Calculated properties

TaC (space group Fm-3m), cleavage on the (111) plane, cut between atomic planes 1.29 Å apart, with C outermost on one side and Ta on the other by r2SCAN meta-GGA (remark: not checked against measurements; r2SCAN probably overstates the clean faces' magnetism) → sum of the unrelaxed surface energies of the two cleavage faces (γ1 + γ2) 10.14 J/m^2, critical cleavage stress σc for rigid separation 70.4 GPa, opening δ at σ_max 0.67 Å, ideal work of separation per severed bond (no relaxation) 1.82 eV
tetragonal TiBaO3 (space group P4mm, #99), cleavage along the (110) plane, tetragonal perovskite structure, a cut that shares one atomic plane's atoms between the two sides, with O outermost on both sides by r2SCAN+rVV10 on r2SCAN geometries (remark: not checked against measurements; in r2SCAN the structure is unstable, or nearly so, even before it's strained; this cut was chosen for its relaxed work, and a flat one may break fewer bonds) → sum of the unrelaxed surface energies of the two cleavage faces (γ1 + γ2) 4.82 J/m^2, ideal cleavage strength (rigid separation, estimated at the opening where the r2SCAN stress peaks) 30.4 GPa
hexagonal TaN (space group P-62m, #189), cleavage along the (0001) plane, ε-phase structure, a cut that shares one atomic plane's atoms between the two sides, with N outermost on one side and Ta and N on the other by r2SCAN+rVV10 on r2SCAN geometries (remark: not checked against measurements; r2SCAN probably overstates the clean faces' magnetism; this cut was chosen for its relaxed work, and a flat one may break fewer bonds) → sum of the unrelaxed surface energies of the two cleavage faces (γ1 + γ2) 9.00 J/m^2, ideal cleavage strength (rigid separation, estimated at the opening where the r2SCAN stress peaks) 66.5 GPa